gas-phase reaction P(OH)2 → P(OH) + OH
functional: PBE0-D3(BJ)
P-L bond length in the reactant (L = leaving ligand, bound through O): 1.652 Å
Wiberg-Mayer bond order to the leaving group (total): 0.92
relaxed force constant of the cleaved bond, before cleavage: 416 N/m
q_Bader(leaving ligand) in the reactant: -0.75 e
De to unrelaxed fragments: 402 kJ/mol

gas-phase reaction PMe2(OH) → PMe2 + OH
functional: PBE0-D3(BJ)
P-L bond length in the reactant (L = leaving ligand, bound through O): 1.664 Å
Wiberg-Mayer bond order to the leaving group (total): 0.83
relaxed force constant of the cleaved bond, before cleavage: 399 N/m
q_Bader(leaving ligand) in the reactant: -0.76 e
De to unrelaxed fragments: 404 kJ/mol